Compound, Space group, Case, Theory, Remark, Result
SnZnCuAgTe4, #82, -, "the study of doping limits (r2SCAN+rVV10, against HSE06's band edges)", -, p-type doping limit relative to the valence band maximum -0.05 eV; n-type doping limit below the conduction band minimum 0.561 eV
PrB12, Fm-3m, -, DFT (r2SCAN), -, enthalpy of formation -0.20 eV atom⁻¹
HgSnS3, P21/m, neutral S vacancy, HSE06+D3, -, total magnetic moment difference (cell with one vacancy minus perfect cell) 0.00 μ_B
n = 3 Ruddlesden-Popper Ti3Ca4O10, -, -, r2SCAN+U, -, bulk modulus B0 168 GPa
Ni2LiP2 (101), #139, without spin polarization, DFT (r2SCAN), -, surface formation energy 0.94 J m-2
Rh2BaSi9, #15, -, hybrid DFT (HSE06), -, calculated Eg 0.34 eV
ZnRh3Mg4, #139, -, DFT (r2SCAN), -, enthalpy of formation -0.46 eV atom⁻¹
Hg4Te3S (110), #115, -, DFT (r2SCAN), -, valence band maximum below the vacuum level 5.30 eV
Bi4Cd3Ba2, #64, -, r2SCAN+rVV10, -, volume 31.5 A^3/atom
TaCu2TlS4, #40, -, hybrid DFT (HSE06), -, calculated Eg 2.75 eV
K6CdTe4, P63mc, Sb on Te's site, "r2SCAN+rVV10, against HSE06's band edges", -, "min(ET − EV, EC − ET) for the deepest defect level 1.16 eV; donor energy level below the bottom of the conduction band 1.62 eV; dopant acceptor ionization energy EA − EV 1.22 eV"
SnHf2C MAX phase (0001), -, -, "the study of a molecule's splitting in DFT (r2SCAN, on a path from the gas that only a learned potential relaxed)", on the Hf side of (0001), dissociative adsorption barrier of gas-phase H2O (r2SCAN) 0.00 eV